First-principles data

Crystal & Case & Functional & Remark & net Bader charge of the argon atom [e] & Largest single-atom displacement of the glass network [angstrom] & Host strain energy [eV] \\
\hline
Ta$_3$N$_5$ (amorphous) & one Ar atom, at rest in the deepest energy well of a single cell, centered 2.13 Å from the closest atom of the undisturbed matrix, with a closest contact of 2.63 Å between Ar and N & r²SCAN+rVV10 & a learned potential made the glass & -0.05 & 0.51 & 0.54 \\